Computed values

c-elemental silicon, (Na$_{\mathrm{i}}$ + Au$_{\mathrm{Si}}$) complex, charge +1, spin 1/2, about Cs symmetry, nucleus: Si with 4 Si at 2.35 to 2.36 Å, 3.77 Å from the atom with the most spin, mean of 2 alike | HSE (remark: the ground state is unsure; the isotropic part lacks core polarization) | ²⁹Si Fermi contact term -15.7 MHz | anisotropic HF interaction constant b for ²⁹Si (defined by A∥ = a + 2b) -4.64 MHz
4H-SiC in P63mc, As on Si's site next to Mg on Si's site, 4H polytype, charge 0, spin 1/2, on the quasi-cubic site of Si and the quasi-cubic site of Si, about C1 symmetry, nucleus: Si with 4 C at 1.87 to 1.89 Å, 1.87 Å from the atom with the most spin | r²SCAN on HSE06 geometries (remark: the isotropic part lacks core polarization) | ²⁹Si Fermi contact term 25.9 MHz | anisotropic HF interaction constant b for ²⁹Si (defined by A∥ = a + 2b) 0.40 MHz